Simulation summary

## Ge3SnSi2N8 (space group Pm)
PET-MAD-S 1.6 (machine-learned potential) results
V/N: 12.3 Å³ per atom

## (0 1 0) orthorhombic TaAlLi4O6 surface (space group Amm2, no. 38), 15.5 Å film
PBE0@PBE results
computed band gap: 5.88 eV

## CaCo2P2 (space group I4/mmm), (100) surface, 3.9 Å film
PBE results
largest single-site spin moment (m_max): 0.000 μ_B

## monoclinic GaCuBr4 (space group P2/m, no. 10), ultrathin sheet, 3 layers
LDA results
electron affinity χ: 5.24 eV

## ilmenite-type magnesium metagermanate, Ag-for-Mg substitution (Ag_Mg), 1 in 8
AM05 results
remark: doubtful: it includes the strain energy of another functional's geometry
substitutional energy: 6.76 eV

## (11-20) 1T-palladium ditelluride surface, 6.1 Å film
PBEsol results
average DOS within approximately ±0.2 eV of the Fermi level: 0.388 states/eV per atom

## hexagonal ordered W0.8Mo0.2N (space group P-6m2, no. 187), B-for-N substitution (B_N) (site 1 of 3), 1 in 20
r2SCAN results
remark: doubtful: the cells may differ in a second way, such as a distortion that only some of them made, so their differences needn't come from the stated change
substitutional energy: -1.42 eV

## PbGe3 (space group P3m1), (11-20) surface, 10.5 Å film
PET-MAD-S 1.6 (machine-learned potential) results
surface energy γ: 0.75 J/m2

## tetragonal Al4CuIr (space group I422, no. 97)
PBE results
V/N: 15.4 Å³ per atom

## rhombohedral indium(II) telluride (InTe) (space group R3m, no. 160), ultrathin sheet, 2 layers
PBEsol+D3(BJ) results
cleavage energy: 0.56 J/m2

## titanium(IV) oxide(B)
HSE06 results
computed smallest direct gap: 4.479 eV
measured: TiO2 (anatase, I41/amd): smallest direct gap = 3.5 eV

## tetragonal NbTiSr2O6 (space group I4/m, no. 87)
MACE-MPA-0 (machine-learned potential) results
V/N: 12.9 Å³ per atom

## orthorhombic ordered Hf0.5Zr0.5Al3 (space group Cmcm, no. 63)
PW91 results
average DOS within approximately ±0.4 eV of the Fermi level: 0.292 states/eV per atom

## trigonal Cd6SSe5 (space group P3m1, no. 156), neutral vacancy on the Cd sublattice (V_Cd) (site 2 of 6), 36-atom cell, from the pure elements
MACE-MPA-0 (machine-learned potential) results
formation enthalpy: 2.48 eV

## γ′-Co3Al
optB88-vdW results
average DOS within approximately ±0.4 eV of the Fermi level: 1.530 states/eV per atom
spin polarization near the Fermi level: -63.58 %
G_VRH: 41.70 GPa
Hill-averaged Young's modulus: 116.5 GPa
largest single-site spin moment (m_max): 1.282 μ_B
enthalpy of mixing ΔH_mix with respect to pure Fm-3m aluminum and Fm-3m cobalt: -201.2 meV atom⁻¹

## GaInSeTe, neutral Se-on-Te antisite (Se_Te) in a sheet, 36-atom cell
PBEsol results
thickness t measured between outermost atomic centres: 5.245 Å
mean outward relaxation of the nearest neighbours around the defect: -0.029 Å
displacement d_max of the most displaced host atom: 0.045 Å